Task: estimate the r²SCAN-D4//ωB97X-D3(BJ) result for the reaction PCl$_{2}$(SH)(g) + e⁻ → PCl$_{2}$⁻(g) + SH(g) (remark: not checked against measurements).
Answer: thermochemical threshold at 0 K 1.12 eV

Q: What does r²SCAN-D4//ωB97X-D3(BJ) give for dissociative electron attachment to gas-phase AsClBr$_{2}$ yielding Br⁻ and AsClBr (remark: not checked against measurements)?
A: The thermochemical threshold at 0 K is -0.72 eV.

Q: What does r²SCAN-D4//ωB97X-D3(BJ) give for the gas-phase dissociative ionization e⁻ + HfCl3(OtBu) → HfCl2(OtBu) + Cl⁺ + 2 e⁻ (remark: not checked against measurements)?
A: The thermochemical threshold at 0 K is 18.34 eV.

Q: What does ωB97M-V//ωB97X-D3(BJ) give for the gas-phase dissociative electron attachment e⁻ + MoCp(allyl)(CO) → Mo(allyl)(CO)⁻ + Cp (remark: not checked against measurements; a ground state's spin is unsure)?
A: The thermochemical threshold at 0 K is 3.81 eV.

Q: What does CCSD(T)//ωB97X-D3(BJ) give for the dissociative attachment of a free electron to ClCO (gas phase, products CCl⁻ and O) (remark: not checked against measurements)?
A: The thermochemical threshold at 0 K is 5.98 eV.

Q: What does r²SCAN-D4//ωB97X-D3(BJ) give for the gas-phase dissociative electron attachment e⁻ + InMe3(NHMe2) → InMe2(NHMe2) + CH3⁻ (remark: not checked against measurements)?
A: The thermochemical threshold at 0 K is 2.68 eV.

Q: What does ωB97M-V//ωB97X-D3(BJ) give for the gas-phase dissociative ionization e⁻ + MoCl3(NCMe)2 → MoCl3(NCMe)⁺ + MeCN + 2 e⁻ (NCMe: acetonitrile) (remark: not checked against measurements)?
A: The thermochemical threshold at 0 K is 8.11 eV.

Q: What does r²SCAN-D4//ωB97X-D3(BJ) give for the CrF$_{4}$ + F⁺ + 2e⁻ channel in the electron ionization of gas-phase CrF$_{5}$ (remark: not checked against measurements)?
A: The thermochemical threshold at 0 K is 19.54 eV.

Q: What does ωB97M-V//ωB97X-D3(BJ) give for the Zr(NH$_{2}$)$_{2}$ + Cl⁺ + 2e⁻ channel in the electron ionization of gas-phase ZrCl(NH$_{2}$)$_{2}$ (remark: not checked against measurements; a ground state's spin is unsure; spin-contaminated)?
A: The thermochemical threshold at 0 K is 18.46 eV.

Q: What does r²SCAN-D4//ωB97X-D3(BJ) give for the gas-phase dissociative ionization e⁻ + SbHMe2 → SbHMe⁺ + CH3 + 2 e⁻ (remark: not checked against measurements)?
A: The thermochemical threshold at 0 K is 10.41 eV.

Task: estimate the CCSD(T)//ωB97X-D3(BJ) result for the dissociative attachment of a free electron to RuH$_{2}$Cl (gas phase, products RuHCl⁻ and H) (remark: not checked against measurements; a species has a lower, rearranged form).
Answer: thermochemical threshold at 0 K 0.22 eV

Q: What does r²SCAN-D4//ωB97X-D3(BJ) give for the AuCl$_{2}$ + Cl⁺ + 2e⁻ channel in the electron ionization of gas-phase AuCl$_{3}$ (remark: not checked against measurements)?
A: The thermochemical threshold at 0 K is 14.35 eV.

Q: What does r²SCAN-D4//ωB97X-D3(BJ) give for the gas-phase ion-pair formation e⁻ + BCl(OiPr) → B(OiPr)⁺ + Cl⁻ + e⁻ (remark: not checked against measurements)?
A: The thermochemical threshold at 0 K is 8.21 eV.

Q: What does CCSD(T)//ωB97X-D3(BJ) give for the gas-phase electron-impact dissociative ionization TiI + e⁻ → I⁺ + Ti + 2e⁻ (remark: not checked against measurements; includes a large, rough spin-orbit shift; a ground state's spin is unsure)?
A: The thermochemical threshold at 0 K is 13.01 eV.

Q: What does r²SCAN-D4//ωB97X-D3(BJ) give for the dissociative attachment of a free electron to CF$_{3}$OH (gas phase, products CF$_{3}$O⁻ and H) (parent molecule: trifluoromethanol) (remark: not checked against measurements)?
A: The thermochemical threshold at 0 K is 0.45 eV.

Task: estimate the ωB97M-V//ωB97X-D3(BJ) result for the gas-phase dissociative ionization e⁻ + Ge(vinyl)3 → Ge(vinyl)2⁺ + C2H3 + 2 e⁻ (remark: not checked against measurements).
Answer: thermochemical threshold at 0 K 10.07 eV